- wurtzite ZnO (P63mc), Pd on Zn's site, charge -1, spin 1/2, about Cs symmetry, nucleus: Zn with 4 O at 1.97 to 1.98 Å, 5.05 Å from the atom with the most spin: HSE06 hybrid DFT (remark: the isotropic part lacks core polarization) isotropic ⁶⁷Zn hyperfine coupling a 3.03 MHz, axial ⁶⁷Zn hyperfine coupling b (A∥ = a + 2b) 0.27 MHz